## β-Ga$_{2}$O$_{3}$ (space group C2/m), calcium–aluminum defect pair (Ca$_{Ga}$–Al$_{Ga}$), charge 0, spin 1/2, on the Ga site with 6 O at a mean 2.00 Å and the Ga site with 6 O at a mean 2.00 Å, about C1 symmetry, nucleus: Ga with 4 O at 1.79 to 1.88 Å, 3.37 Å from the atom with the most spin
DD-PBE0 on HSE06 geometries results
remark: the isotropic part lacks core polarization
A$_{iso}$(⁶⁹Ga): -6.49 MHz
⁶⁹Ga anisotropic hyperfine parameter b (A∥ = a + 2b): 0.48 MHz